First-principles data

Crystal & Space group & System & Theory & Remark & Result & lab value \\
\hline
Ti₂In & #194 & - & AM05 & - & calculated electronic band gap 0.00 eV & - \\
ordered LiGaSe₀.₅S₁.₅ & #5 & - & HSE06 & - & ΔH_f -1.13 eV per atom & - \\
HfNb₂Si₆ & #21 & - & AM05 & - & cell volume per atom 14.7 Å³/atom & - \\
BaAl₂O₄ & #40 & +1% biaxial strain in the (001) plane & HSE06+BSE & - & n at 589 nm including e–h interaction 1.793 & unstrained BaAl2O4 (P63): refractive index 1.683 (at 589 nm) \\
LuLaO₂ & #166 & - & WC & - & calculated electronic band gap 0.00 eV & - \\
Ba₂MgO₃ & #71 & - & PBEsol & doubtful: two programs disagree under PBEsol & cell volume per atom 16.6 Å³/atom & - \\
YZrAs & #129 & - & optB86b-vdW & - & ΔH_f -1.05 eV per atom & - \\
ordered W₀.₅Mo₀.₅Se₀.₂₅S₁.₇₅ & #1 & - & r2SCAN+D3(BJ) & - & calculated density 6.537 g/cm^3; mean nearest-neighbor separation 2.409 Å; a-axis lattice constant 6.373 Å; b-axis lattice constant 6.373 Å; unit cell dimension c 6.497 Å; avg. distance from Se to its 3 NNs 2.524 Å & - \\
ordered Ba₀.₇₅Ca₀.₂₅Te & #123 & - & HSE06 & - & calculated electronic band gap 2.25 eV & - \\
HfNb₂MoO₆ & #146 & - & r2SCAN & - & cell volume per atom 11.9 Å³/atom & - \\
Sc4BS3 & Cmmm & - & HSE06 & - & bulk modulus K 105 GPa & - \\
CaY₂O₄ & #63 & - & r2SCAN & - & calculated electronic band gap 3.69 eV & - \\